Computed values

tetragonal Au$_{3}$Zr$_{2}$Mg (space group P4/mmm, No. 123) by DFT (PBEsol) -> formation energy from the elements -0.6 eV per atom
orthorhombic MgCd$_{5}$S$_{4}$Se$_{2}$ (space group Pmm2, No. 25) by DFT (r2SCAN) -> formation energy from the elements -0.9 eV per atom
orthorhombic InMgZr$_{2}$ (space group Cmmm, No. 65) by DFT (LDA) -> formation energy from the elements -0.2 eV per atom
ZnTa3B8 (space group P6/mmm) by hybrid DFT (HSE06) -> formation energy from the elements -0.5 eV per atom